Simulation summary

AlF$_{6}$LiMg [P-31c] by SevenNet-0 (machine-learned potential) → lowest optical phonon at the zone centre (negative if imaginary) 124.5 cm⁻¹
Co$_{2}$Fe$_{2}$Ni$_{3}$Pd [Pmm2], under +1.5% shear between [100] and [010] by DFT (PBEsol) → calculated band gap 0.00 eV
Al$_{4}$As$_{3}$Ga$_{2}$Sb$_{3}$ [Cm] by PET-OMAD-S (machine-learned potential) → volume 25.7 Å³ per atom
BiBr$_{9}$Cs$_{3}$Sb [P3m1] by DFT (PBEsol) → hole mass (harmonic mean over directions) 1.050 m_e
Hf$_{3}$SSe$_{5}$ [P3m1] by PBE+D3(BJ) (remark: without LO-TO splitting) → highest zone-center phonon frequency 302 cm⁻¹
2H-Se$_{2}$W [P6$_{3}$/mmc], under biaxial strain of -2.25% in the (0001) plane, other dimensions fixed by rev-vdW-DF2 → energy relative to the unstrained cell 15.84 meV/atom, mean in-plane stress, positive in tension -5.641 GPa
ordered ZnS$_{0.5}$Se$_{0.5}$ [Pmn2$_{1}$] by revPBE → volume 23.1 Å³ per atom
FeLi$_{3}$N$_{2}$ [Ibam], uniaxial strain ∥ [010]: -0.5% by DFT (PBEsol) → volume 8.5 Å³ per atom
TiS2, sheet by DFT (PBE) → density of states within about 0.2 eV of the Fermi level 0.149 states/eV per atom
NbWS4 [Cm] by GFN1-xTB (tight binding) → bulk modulus 57 GPa
F$_{4}$FeNi [Cmmm] by LAK → largest spin moment on one atom 3.761 μB
orthorhombic PtSi, under an applied pressure of 3 GPa by WC → calculated band gap 0.00 eV [measured: PtSi (B31, Pnma) at ambient pressure: band gap 0 eV (a metal, no gap)]
AuBiAsI [R3m], on the lattice of AuBiAsBr by PBE+D3(BJ) → mean distance to the nearest neighbour 2.577 Å, mean distance from the I site to its 3 nearest neighbours 2.814 Å
GeSiTa [P3$_{2}$12] by DFT (r2SCAN) → density of states within about 0.2 eV of the Fermi level 0.355 states/eV per atom
NbS$_{2}$ [P-3m1] by r2SCAN+rVV10 → density of states within about 0.2 eV of the Fermi level 0.594 states/eV per atom, mean Fermi velocity 4.543 10⁵ m/s
BaO$_{6}$SrTi$_{2}$ [Amm2] by DFT (PBEsol) (remark: without LO-TO splitting) → highest zone-center phonon frequency 715 cm⁻¹